First-principles data

formula; system; functional; remark; result
5-layer stack of WSe2 in AbA BcB AbA BcB CaC stacking; stacking notation starts at the bottom, capitals mark anions; rev-vdW-DF2; not checked against measurements; "a (fixed at the monolayer value) 3.299 angstrom; interlayer binding energy per unit area per interface 22.47 meV/Å^2; electrostatic potential jump from the vacuum below to the vacuum above -106.5 mV; out-of-plane 2D polarization (positive upward) -0.943 pC/m"
MeCHO adsorbed on bare monoclinic WO3(001); molecularly adsorbed at 0.92 per nm²; RPBE-D3//r²SCAN+rVV10; -; E_ads (negative for stable adsorption) -0.79 eV
amorphous InGaZnO4 of low density (5.53 g/cm³); "O atom (bonded to 2 In and 1 Ga; 2.84 Å from the defect) at interstitial H (charge +1; as a hydroxyl; nearest metals Ga at 2.4 Å, Ga at 2.6 Å, Zn at 2.6 Å, Zn at 2.9 Å and Ga at 3.0 Å)"; r²SCAN; "not checked against measurements; a learned potential made the glass; without the cell's charged background, about 0.2 eV higher per unit of positive charge; with the core hole its sign may differ"; "ΔE_B(O 1s, initial state) with respect to the pristine-film O average -0.03 eV; O 1s binding energy shift in the initial-state approximation, relative to the same atom without the defect 0.24 eV"
silicon at the Σ5 (210)[001] symmetric tilt grain boundary in fcc copper; on a Cu site at a distance of 1.1 Å from the grain boundary plane, 1 solute atom per 0.86 nm² of boundary; r²SCAN; this method missed its lab check; segregation energy ΔE_seg from a bulk Cu substitutional site (negative if bound) -0.38 eV
polar orthorhombic (Pca21) Hf0.5Zr0.5O2 with Ce on 6.25% of the cation sites; (001) film at -2% biaxial strain, one quasi-random Hf15Zr15Ce2O64 cell, uniform polarization reversal through the tetragonal structure; r²SCAN; not checked against measurements; "energy barrier to polarisation reversal, ΔE_b 51.9 meV per formula unit; ΔE(reversed − initial), same dopant site occupancy 2.7 meV per formula unit; switched charge density along c divided by two (P_s) 55.8 μC/cm2"
HNMe2 adsorbed on Si0.5Ge0.5(100)-(2×1), with one H on each dimer atom; molecularly adsorbed at 0.82 per nm²; ωB97M-V//r²SCAN+rVV10; "not checked against measurements; one random arrangement of the alloy"; E_ads (negative for stable adsorption) -0.38 eV
Si27C18O45H54 supercell representing low-k OSG (SiCOH) with 2 terminal methyls per 3 Si; reaction Si-CH3 + H2 → Si-H + CH4 of one molecule with one Si-CH3 bond, single site chosen for a low-energy product: bond length 1.84 Å, Si under attack with 3 O and 1 C neighbors, departing C with 3 H and 1 Si neighbors and angles to the bond of 107°, 112° and 113°; PBE0-D3(BJ) on r²SCAN+rVV10 geometries; "barely checked against measurements; the glass is a bond-switching model; other bonds change too; probably about 0.2 eV too low, to judge by coupled cluster on molecules"; "transition-state energy relative to the gas-phase molecule and pristine glass 3.00 eV; reaction barrier measured from the molecule's most stable state beside the bond 3.02 eV"
methylated amorphous SiO2 (a model of SiOCH), with 2.8 Si-CH3 and 1.4 OH per nm²; "reaction [C5H9O2]* + Ru(EtCp)2 → EtCp* + [C5H9O2]Ru(EtCp) (Ru(EtCp)2 = bis(ethylcyclopentadienyl)ruthenium) at a full inhibitor layer of pivalic acid (bound by tBuCOOH + OH* → C5H9O2* + H2O; 0.7 per nm²), 1.45 nm² cell"; HSE06-D3(BJ)//r²SCAN+rVV10; "not checked against measurements; a higher saddle may lie on the way; from a constrained structure, not a true saddle; one patch of a glass that a learned potential made; the slab may have a lower form"; "transition-state energy relative to the separated reactants 3.76 eV; barrier height measured from the adsorbed state 4.61 eV"